orthorhombic LaSn in No. 63 was studied in r²SCAN, where its R at λ = 450 nm equals 44 %, its R at λ = 550 nm equals 44 %, its R at λ = 633 nm equals 46 % and its R at λ = 650 nm equals 46 %. La2RuAgC in P4/mmm was studied in r²SCAN, where its R at λ = 450 nm equals 43 %, its R at λ = 550 nm equals 55 %, its R at λ = 633 nm equals 60 % and its R at λ = 650 nm equals 58 %. Within r²SCAN, ZrNiAl2 in R-3m is found to have a R at λ = 450 nm of 52 %, a R at λ = 550 nm of 49 %, a R at λ = 633 nm of 49 % and a R at λ = 650 nm of 49 %. Within r²SCAN, orthorhombic CaMg$_{4}$Pd in No. 51 is found to have a R at λ = 450 nm of 75 %, a R at λ = 550 nm of 75 %, a R at λ = 633 nm of 71 % and a R at λ = 650 nm of 71 %. Hf3Pd4 in R-3 was studied in r²SCAN, where its R at λ = 450 nm equals 38 %, its R at λ = 550 nm equals 43 %, its R at λ = 633 nm equals 51 % and its R at λ = 650 nm equals 52 %. Within r²SCAN, orthorhombic Ca$_{2}$Pd$_{2}$Al in No. 43 is found to have a R at λ = 450 nm of 49 %, a R at λ = 550 nm of 62 %, a R at λ = 633 nm of 69 % and a R at λ = 650 nm of 70 %. Within r²SCAN, monoclinic Pd$_{8}$BiTe$_{2}$ in No. 12 is found to have a R at λ = 450 nm of 51 %, a R at λ = 550 nm of 57 %, a R at λ = 633 nm of 58 % and a R at λ = 650 nm of 59 %. Within r²SCAN, orthorhombic Pd$_{3}$Cu$_{3}$In$_{2}$ in No. 47 is found to have a R at λ = 450 nm of 54 %, a R at λ = 550 nm of 61 %, a R at λ = 633 nm of 64 % and a R at λ = 650 nm of 65 %. orthorhombic TiRhAs in No. 62 was studied in r²SCAN, where its R at λ = 450 nm equals 53 %, its R at λ = 550 nm equals 53 %, its R at λ = 633 nm equals 55 % and its R at λ = 650 nm equals 55 %. tetragonal HfPtAu in No. 129 was studied in r²SCAN, where its R at λ = 450 nm equals 49 %, its R at λ = 550 nm equals 43 %, its R at λ = 633 nm equals 38 % and its R at λ = 650 nm equals 38 %. orthorhombic Sc$_{6}$PdGa$_{5}$ in No. 65 was studied in r²SCAN, where its R at λ = 450 nm equals 50 %, its R at λ = 550 nm equals 53 %, its R at λ = 633 nm equals 54 % and its R at λ = 650 nm equals 54 %. monoclinic Rb$_{2}$AuCdO in No. 11 was studied in r2SCAN+rVV10, where its R at λ = 450 nm equals 26 %, its R at λ = 550 nm equals 28 %, its R at λ = 633 nm equals 37 % and its R at λ = 650 nm equals 39 %. tetragonal TiGaSb in No. 129 was studied in r²SCAN, where its R at λ = 450 nm equals 52 %, its R at λ = 550 nm equals 48 %, its R at λ = 633 nm equals 44 % and its R at λ = 650 nm equals 43 %. Mg3PdAg2 in P-3m1 was studied in r²SCAN, where its R at λ = 450 nm equals 70 %, its R at λ = 550 nm equals 63 %, its R at λ = 633 nm equals 76 % and its R at λ = 650 nm equals 79 %. Within r²SCAN, tetragonal BaSr$_{2}$CaAg in No. 123 is found to have a R at λ = 450 nm of 45 %, a R at λ = 550 nm of 55 %, a R at λ = 633 nm of 56 % and a R at λ = 650 nm of 58 %. cubic RuIn$_{4}$ in No. 229 was studied in r²SCAN, where its R at λ = 450 nm equals 56 %, its R at λ = 550 nm equals 56 %, its R at λ = 633 nm equals 50 % and its R at λ = 650 nm equals 48 %.